First-principles data

Q: What does r²SCAN+rVV10 give for NaMgP in P-62m?
A: The net moment is 0.00 μB per atom.

Task: estimate the LAK result for CsKNaP in P-6m2.
Answer: net moment 0.00 μB per atom

Q: What does r²SCAN give for double perovskite La2CoFeO6 in P21/c?
A: The net moment is 0.70 μB per atom.

Task: estimate the r²SCAN result for HfWB4 in Immm.
Answer: net moment 0.00 μB per atom

Task: estimate the r²SCAN result for Ba2SrSi3O9 in Cmc2_1.
Answer: net moment 0.00 μB per atom

Q: What does r²SCAN give for Nb4NiP in P4/mcc?
A: The net moment is 0.00 μB per atom.

Task: estimate the r²SCAN result for Ti2MnCo2Sb3 in P3_1.
Answer: net moment 0.50 μB per atom

Task: estimate the GGA-PBE result for AgIrF8 in P4/nmm.
Answer: net moment 0.00 μB per atom

Q: What does r²SCAN give for Na2Mn2Si2O7 in C2?
A: The net moment is 0.00 μB per atom.

Q: What does GGA-PBE give for TlTaF6 in R-3m?
A: The net moment is 0.00 μB per atom.

Task: estimate the r²SCAN result for CeTh in P4/nmm.
Answer: net moment 0.00 μB per atom

Task: estimate the r²SCAN result for Y2CuSnSb4 in I-42m.
Answer: net moment 0.00 μB per atom

Q: What does GGA-PBEsol give for Ni5Be3 in P4/mmm?
A: The net moment is 0.00 μB per atom.

Task: estimate the GGA-PBE result for Pb2BeF6 in C2.
Answer: net moment 0.00 μB per atom

Task: estimate the r²SCAN+rVV10 result for BaCd2Sb2 in P-3m1.
Answer: net moment 0.00 μB per atom

Task: estimate the GGA-PBE result for YCo2B2C in I4/mmm.
Answer: net moment 0.00 μB per atom

Task: estimate the r²SCAN result for Cs2CdPdBr6 in Fm-3m.
Answer: net moment 0.00 μB per atom

Task: estimate the r²SCAN+rVV10 result for BaPtTe2 in Cmcm.
Answer: net moment 0.00 μB per atom

Q: What does r²SCAN give for Na2CuAu3 in R-3m?
A: The net moment is 0.00 μB per atom.

Task: estimate the GGA-PBE result for LiCo2Ga4 in I4/mmm.
Answer: net moment 0.00 μB per atom

Q: What does HSE06 give for Fe3VO6 in Pna2_1?
A: The net moment is 0.30 μB per atom.

Q: What does r²SCAN give for SrTlP in P63/mmc?
A: The net moment is 0.00 μB per atom.

Task: estimate the r²SCAN+rVV10 result for RhTe6 in R-3.
Answer: net moment 0.00 μB per atom

Q: What does r²SCAN give for K2LaIO6 in Fm-3m?
A: The net moment is 0.00 μB per atom.

Task: estimate the GGA-PBE result for Zr2OsPtSb2 in I-42d.
Answer: net moment 0.00 μB per atom

Task: estimate the r²SCAN+rVV10 result for KCu2NbS4 in Ama2.
Answer: net moment 0.00 μB per atom

Task: estimate the r²SCAN result for YbPt in Pnma.
Answer: net moment 0.00 μB per atom

Q: What does r²SCAN give for LiMgH3 in R-3?
A: The net moment is 0.00 μB per atom.

Q: What does r²SCAN give for SiP2H2 in Fdd2?
A: The net moment is 0.00 μB per atom.

Q: What does r²SCAN+U give for FeTi2O5 in Cmcm?
A: The net moment is 0.00 μB per atom.

Q: What does HSEsol give for ordered Ba0.5Sr0.5AgP in Pmma?
A: The net moment is 0.00 μB per atom.

Task: estimate the r²SCAN result for Li2Sr4Mg6N7 in P3m1.
Answer: net moment 0.00 μB per atom